Pd₂Ti [I4/mmm], (001) face, slab thickness = 4.3 Å; EAM (force field); γ_surf 1.6 J/m2
Co2NiCu3Al6 [Cm], Pd substituting for Cu (site 2 of 3), 1 in 9; DFT-PBEsol (remark: doubtful); cell spin magnetic moment 1.094 μ_B; largest atomic spin magnetic moment 0.233 μ_B
KBiSSe [R3m]; DFT-PBEsol; average volume per atom 28 Å³ per atom
TlLi₂AsI₆ [R3̄], (101̄0) face, slab thickness = 8.3 Å; MS0; EA 4.6 eV
Na2AuCoO4 [Amm2], (010) surface, 9.0 Å film; r2SCAN+rVV10 (remark: not the ground state); ionization energy 4.3 eV
AlNi₂Pt₃ [Cmmm]; PET-OMat-S (machine-learned potential); lowest optical phonon frequency at Γ (imaginary shown as negative) 57.16 cm^-1
SnAu₂Ba₂ [Immm]; SevenNet-l3i5 (machine-learned potential); lowest optical phonon frequency at Γ (imaginary shown as negative) 26.10 cm^-1
ZnCu₂CaBa₂O₆ [P4/mmm], (101) face, slab thickness = 7.3 Å; HSE12s; calculated band gap 0.0 eV
SnTa₂O₆ [C2/m]; r2SCAN+rVV10 (remark: doubtful: it includes the strain energy of another functional's geometry); ΔHf -2.7 eV/atom
InAuPd₂Sc₄ [R3̄m], (112̄0) face, slab thickness = 4.7 Å; DFT (r2SCAN); average DOS within approximately ±0.2 eV of the Fermi level 0.848 states/eV per atom
V₃NbS₈ [Imm2]; r2SCAN+D3(BJ) (remark: doubtful: the reference from which the result counts may be unsound); formation energy referenced to the P63/mmc phases of NbS₂ and VS₂ 6.532 meV/atom
BaMgIn3 [I-4m2], (100) surface, 4.8 Å film; vdW-DF-C09 (remark: doubtful: it includes the strain energy of another functional's geometry); γ_surf 0.9 J/m2
CrP₄ [C2/c], (001) face, slab thickness = 10.6 Å; DFT-PBEsol; average nearest-neighbor distance ⟨dNN⟩ 2.209 Å; geometric slab thickness excluding atomic radii 8.983 Å; minimum interatomic distance 2.193 Å
ZnCu₆Au₅ [Immm], (001) face, slab thickness = 17.7 Å; DFT (r2SCAN); work function 4.8 eV
CsTlTeSe2 [C2/m], (010) surface, 8.1 Å film; DFT-PBEsol; calculated Eg (direct) 0.253 eV
Pd₄PtMg [Cmmm], neutral interstitial boron, 36-atom simulation cell; DFT (r2SCAN); average DOS within approximately ±0.4 eV of the Fermi level 0.780 states/eV per atom
Cu₂Co₃ [R3̄m]; DFT-PBEsol; lowest optical phonon frequency at Γ (imaginary shown as negative) 78.77 cm^-1
GeP [R-3m], sheet, 2 layers; MS1; ionization energy 5.4 eV
MoN [P3m1], Nb substituting for Mo, 1 in 18; hybrid DFT (HSE06); average DOS within approximately ±0.4 eV of the Fermi level 0.437 states/eV per atom
Mo₄W₃Ta [Pmmm], neutral molybdenum vacancy (next to 8 W), 32-atom simulation cell; DFT-PBEsol; average DOS within approximately ±0.4 eV of the Fermi level 0.522 states/eV per atom
Al₂MgGeN₄ [Pm], nitrogen-site sulfur (next to 1 Al, 1 Ge and 2 Mg), 1 out of 16; MACE-MPA-0 (machine-learned potential); substitution energy E_sub 2.1 eV
La3NiSi3 [Imm2], (010) surface, 10.8 Å film; hybrid DFT (HSE06) (remark: doubtful: it includes the strain energy of another functional's geometry); γ_surf 1.4 J/m2
InAu₄Pd [C2/m]; PET-MAD-S 1.6 (machine-learned potential); arithmetic mean of the Voigt and Reuss shear moduli 21.72 GPa; VRH-averaged elastic modulus E 61.32 GPa; Hill-averaged Poisson ratio 0.412; aggregate compressional wave velocity VP 3.033 km/s; transverse sound velocity vt of the polycrystalline aggregate 1.174 km/s; ΘD (elastic) 152.0 K
AlGa₆As₆Sb [R3m], neutral gallium vacancy (site 6 of 6), 42-atom simulation cell; DFT (r2SCAN); avg. 1NN radial relaxation around the defect (+ outward, − inward) -0.518 Å; maximum host-atom displacement Δr_max 2.164 Å
Mg₂GeSiO₆ [P2₁/c], (010) face, slab thickness = 5.0 Å; PBEsol+D3(BJ); calculated band gap 2.8 eV
HfTa2Ge2 [P4/mbm], (100) surface, 6.9 Å film; r2SCAN+SOC; calculated band gap 0.0 eV
InPt₄Sc₃ [R3̄m], neutral antisite scandium on the indium sublattice, 32-atom simulation cell; DFT (r2SCAN); avg. 1NN radial relaxation around the defect (+ outward, − inward) -0.034 Å; maximum host-atom displacement Δr_max 0.098 Å
Sn₂SrSe₃ [P3̄m1], neutral interstitial strontium, relative to the pure elements, supercell of 24 atoms; MACE-MPA-0 (machine-learned potential) (remark: doubtful); defect formation energy -0.8 eV
MgRbSb [P4/nmm], (100) face, slab thickness = 21.8 Å; DFT (LDA); γ_surf 0.5 J/m2
Al₂Cu₂Ag [P4/mbm]; r2SCAN+D4; average DOS within approximately ±0.4 eV of the Fermi level 0.234 states/eV per atom
Hf₃S₂SeTe₃ [R3], 2D sheet, number of layers: 1; r2SCAN+D3(BJ); average nearest-neighbor distance ⟨dNN⟩ 2.668 Å; thickness between the outermost atoms 3.320 Å; cell parameter a 6.631 Å
NiIr₉Ti₂ [P4/mmm], neutral iridium vacancy (site 3 of 4), 48-atom simulation cell; hybrid DFT (HSE06); average DOS within approximately ±0.4 eV of the Fermi level 0.654 states/eV per atom